Calculated properties

| Compound | Symmetry | Case | Functional | Remark | Result |
|---|---|---|---|---|---|
| tetragonal BaCu2O2(101)/tetragonal SrCu2O2(101) stack, fit 2 | - | - | r2SCAN+rVV10 | - | work of separation 2.19 J m⁻²; minimum atom–atom distance between film and substrate 1.82 Å; interface dipole Δ -0.424 eV |
| trigonal SiO2(10-10)/orthorhombic Ca2Ga2O5(010) heterojunction | - | - | r2SCAN+rVV10 with HSE06 band edges | - | valence band offset of SiO2 with respect to Ca2Ga2O5 -1.73 eV; conduction band offset of SiO2 with respect to Ca2Ga2O5 2.13 eV |
| cubic TiN(100)/orthorhombic SrHfO3(010) stack | - | - | r2SCAN+rVV10 | - | minimum atom–atom distance between film and substrate 2.13 Å; interface dipole Δ 0.337 eV |
| hexagonal Ti3InB4 | P-6m2, No. 187 | partner: Al(111) | r2SCAN+rVV10 | - | work of adhesion to Al(111) (r2SCAN+rVV10) 3.87 J m⁻²; adhesion-to-cohesion ratio for contact with aluminum (111) at the r²SCAN-rVV10 level 1.77 |
| cubic CuCl(110)/HfO2(010) [Pbca] heterojunction | - | - | r2SCAN+rVV10 with HSE06 band edges | - | valence band offset of CuCl with respect to HfO2 3.28 eV; conduction band offset of CuCl with respect to HfO2 -0.364 eV |
| hexagonal ZrBeSi | P63/mmc, No. 194 | - | r2SCAN meta-GGA | - | energy released on reaction with solid magnesium 0.00 eV per Mg atom; weight gain in the first step of magnesium uptake 0.0 % |
| hexagonal GaN(0001)A/trigonal CaMg2N2(0001) stack, fit 2 | - | - | r2SCAN+rVV10 | - | work of separation 2.21 J m⁻²; minimum atom–atom distance between film and substrate 2.12 Å; interface dipole Δ 1.65 eV |
| Nb(110) on top of NaTaO3(001) | - | - | r2SCAN+rVV10 | this method failed a lab check: a work of adhesion's change between two substrates | work of separation 1.91 J m⁻²; metal–substrate work of adhesion Wa (not exceeding 2σ_metal) 1.91 J m⁻²; contact angle 103 deg |